DFT results

Formula	Symmetry	System	Method	Remark	Result
rearranged form of bare C54-TiSi2(001), after adsorbing 5.1 H per nm²	-	surface unit cell of 1.57 nm²	r²SCAN+rVV10	-	mean Bader charge (added H bonded to 1 Si and 1 Ti) -0.67 e; mean H-Si bond length (added H bonded to 1 Si and 1 Ti) 1.616 Å; mean H-Ti bond length (added H bonded to 1 Si and 1 Ti) 1.942 Å
reaction Al(N(CH3)2)(Cp)* → Al(Cp)* + N(CH3)2* on Al-terminated RuAl(100)	-	-	harmonic transition-state theory on rev-vdW-DF2	this method missed its lab check on barriers	log10(kf/s⁻¹) at 200 °C 4.1; log10(kf/s⁻¹) at 300 °C 6.0; log10(kf/s⁻¹) at 400 °C 7.3; log10 of the reverse reaction rate per site in s⁻¹ at unit coverages and 300 °C 12.1
Al(CH3CH(CH2)CH3)2(ads) on CoAl(110) terminated by a mixed Al/Co layer	-	-	RPBE//rev-vdW-DF2	the same calculation in rev-vdW-DF2 missed its lab check	formation energy referenced to solid Al and gas-phase CH4 and H2 5.93 eV
pseudomorphic Ir overlayer on Au(110)	-	-	rev-vdW-DF2	the same calculation in r2SCAN+rVV10 missed its lab check on wetting; includes a change of the substrate itself; a form with a torn or sheared substrate is lower	energy change per atom on transferring metal from its unstrained bulk to monolayer 1 (negative when it wets) 1.99 eV; γ(1 ML/substrate) − γ(bare substrate), with μ_metal = E_bulk 2.64 J/m²; binding energy per atom of the first monolayer relative to free atoms (positive = bound) 5.72 eV; energy change per atom on swapping the first monolayer with the substrate's outermost layer -0.48 eV
amorphous oxide of In and Ga in the atomic ratio 1:5	-	Ga atom (neighbours O at 1.95, 1.96, 1.98 and 1.99 Å; H at 1.72 Å; nearest metal Ga at 3.00 Å; 1.72 Å from the defect) at an O vacancy holding one H (charge +1; as H on metal; the missing O was bonded to 3 Ga; nearest metals Ga at 1.9 Å, Ga at 2.1 Å, Ga at 2.3 Å, In at 3.0 Å and Ga at 3.4 Å)	HSE06 on r²SCAN geometries	such values missed their lab check; a learned potential made the glass	⁷¹Ga quadrupole coupling C_Q (eQV_zz/h) 17.3 MHz; quadrupolar asymmetry 0.69
gas-phase dissociative ionization e⁻ + CoCp(PH3) → Co(PH3)⁺ + Cp + 2 e⁻	-	-	ωB97M-V//ωB97X-D3(BJ)	not checked against measurements	reaction threshold energy from thermochemistry at 0 K 9.59 eV
the reaction SiH2I* → SiHI* + H* on Cu(111)	-	-	rev-vdW-DF2	not checked against measurements	reaction energy at infinite separation of the adsorbed species 0.20 eV
polar o-ZrO2 with 3.12% of the cations replaced by Ba and 1.56% of the O sites left vacant as compensation	-	(111)-oriented film at +1% epitaxial strain, biaxial, one Zr31BaO63 special quasirandom structure, uniform switching through the Pbcm phase, oxygen ions passing through the cation planes	HSE06 on r²SCAN+rVV10 geometries	not checked against measurements	barrier height for polarization switching 161.1 meV per formula unit
amorphous In-Zn oxide (In:Zn = 1:1)	-	In atom (bonded to 5 O at 1.99 to 2.23 Å), defect-free, quenched sample 1	LAK on r²SCAN geometries	such values missed their lab check, which had only other elements; a learned potential made the glass	quadrupole coupling constant C_Q of ¹¹⁵In -257 MHz
SiH3N(CH3)2* dissociation to N(CH3)2* + SiH3* on Mo3Si(110)-Si	-	-	rev-vdW-DF2	not checked against measurements	reaction energy at infinite separation of the adsorbed species 0.44 eV
aqueous half-reaction [Cu(H2O)6]³⁺ + e⁻ ⇌ [Cu(H2O)6]²⁺	-	-	r²SCAN-D4/SMD//B3LYP-D4 with no outer waters and a literature proton hydration energy	the same calculation in ωB97M-V/SMD missed its lab check; the method's mean absolute error on like measurements is 0.26 V	standard reduction potential vs. SHE 2.65 V
F-covered Si(001)-2×1	-	reaction H(g) + F* → HF(g) (abstraction by a radical) at a surface Si atom, 2.36 nm² cell	HSE06-D3(BJ)//r²SCAN+rVV10	not checked against measurements	reaction energy ΔE, separated reactants → separated products -0.35 eV
freestanding (111)-oriented film of cubic ZrO2 (P-43m, 5 cation layers thick)	-	pristine surface, fixed symmetry	one-shot HSE06 on r²SCAN+rVV10 orbitals and geometries	not checked against measurements; keeps its phase only while its symmetry is held; the k-mesh can miss a band edge	EA (bulk band edge, higher-vacuum-level surface) 2.53 eV; electron affinity from the bulk CBM at the surface with the lower vacuum level 2.45 eV
cubic boron arsenide	-	aluminum interstitial defect (Al_i)	r²SCAN with HSE06 band edges	a lower state may be missing; an unsure finite-size correction	ε(3+/2+) − Ev 0.46 eV; Ec − ε(3+/2+) 1.37 eV
OH-covered Cu2O(100) (5.6 bridging OH per nm²), a model for native Cu oxide	-	reaction O-[C6H11]* + HfCl4 → O-HfCl3* + [C6H11]Cl at a full inhibitor layer of 3-hexyne (bound by hexyne + H* → C6H11*; 2.8 per nm²), surface cell area 1.43 nm², p = 10 Pa	transition-state theory on r²SCAN+rVV10	not checked against measurements; a higher saddle may lie on the way; an unconfirmed saddle; with estimated vibrations	base-10 logarithm of the Arrhenius A factor for reaction from the adsorbed precursor state in s⁻¹ at 250 °C 13.1
the gas-phase reaction CdF2 → CdF + F	-	-	CCSD(T)//PBE0-D3(BJ)	-	bond dissociation enthalpy (BDE) at 298 K 427.1 kJ/mol
reaction TaCl(NH2)(g) + e⁻ → TaCl(g) + NH2⁺(g) + 2e⁻	-	-	B2GP-PLYP-D3(BJ)//ωB97X-D3(BJ)	not checked against measurements; a ground state's spin is unsure; spin-contaminated	reaction threshold energy from thermochemistry at 0 K 15.75 eV
Se–Pt pair (neutral atoms, isolated)	-	lowest-energy state found, with respect to the isolated atoms	scalar-relativistic MP2	not checked against measurements; lacks spin-orbit coupling, which matters here	V(r = 1.1 Å) 130.4 eV; V(r = 1.2 Å) 79.45 eV; V(r = 1.3 Å) 47.69 eV; V(r = 1.4 Å) 27.68 eV; V(r = 1.5 Å) 14.97 eV; V(r = 1.6 Å) 6.925 eV
bilayer of a-HfO2 on top of a-InGa3Zn2O8	-	In atom (bonded to 5 O at 2.04 to 2.19 Å; 3.1 Å from the defect's centre; 3.4 Å into the amorphous InGa3Zn2O8 from the interface) at C on O's site with added H (charge +4; spin moment 1 μB; 1.0 Å into the amorphous InGa3Zn2O8 from the interface) in a stack	HSE06 ΔSCF	atoms' shifts narrowly missed their lab check; one small model of the interface; the mean of any spin-split line; includes a wider rearrangement of the stack; atoms move off their sites; a lower structure may be missing	In 3d BE shift vs. the same atom without the defect 0.78 eV
Al,Sc-codoped polar orthorhombic (Pca2_1) Hf0.5Zr0.5O2 with Al on 3.12% and Sc on 3.12% of the cation sites and compensating vacancies on 1.56% of the O sites	-	fully relaxed, single Hf15Zr15AlScO63 SQS	HSE06	-	εr^S (static, mean) 23.1; low-frequency dielectric constant along [100], the long axis, at constant strain 19.1; static dielectric constant along b at fixed strain 24.4; clamped static relative permittivity along the polar axis c 25.6
oxygen interstitial (O_i) in amorphous In2O3	-	site where the 0 charge state forms a peroxide anion, one O coordinated to three In at 2.23, 2.31 and 2.49 Å, the other to two In at 2.16 and 2.43 Å	DD-PBE0	a learned potential made the glass; not checked against measurements, and a related check on crystals missed; one site in one model	Ec − ε(0/2-) 0.70 eV; ε(0/2-) − Ev 1.85 eV
nickel monoaluminide (NiAl)	Pm-3m, #221	under [111] uniaxial compressive stress	r2SCAN	past the first instability in r2SCAN	E_strain at 24% compressive strain 1589.9 meV per atom; E_strain at 26% compressive strain 2006.1 meV per atom; E_strain at 28% compressive strain 2502.4 meV per atom; E_strain at 30% compressive strain 3094.2 meV per atom
free-standing (-201) nanosheet of β-Ga2O3 (C2/m) containing 2 layers of cations	-	Miller indices referred to a 12.2 × 3.0 × 5.8 Å cell, clean surface	r²SCAN+rVV10	not checked against measurements; the film left that phase as it relaxed, and what it became depends on the search	average bond length in cation layer 1 from the surface with the higher vacuum level 1.832 Å; average bond length in cation layer 2 from the surface with the higher vacuum level 1.964 Å
wurtzite AlN with Lu on 8.33% of the cation sites	-	(0001) film at -2% biaxial strain, one quasi-random Al44Lu4N48 cell, uniform polarization reversal through the layered hexagonal structure	HSE06 on r²SCAN+rVV10 geometries	not checked against measurements	barrier height for polarization switching 566.1 meV per formula unit